According to rev-vdW-DF2, Mn6NiBi2 [P-62m] (-1% biaxial strain in the (10-10) plane) (remark: doubtful) has a spin polarization around the Fermi energy of 27.94 %. At the HISS level, WCo4Al5 [P4/mmm] shows a spin polarization around the Fermi energy of -3.89 % and a largest single-site spin moment (m_max) of 1.204 μB. According to rVV10, ZrMn6Ge6 [P6/mmm, no. 191] (spins parallel) (remark: doubtful) has a spin polarization around the Fermi energy of 8.73 %. At the LDA level, CaMnAl6 [P4/mmm] (remark: doubtful) shows a spin polarization around the Fermi energy of -22.92 %.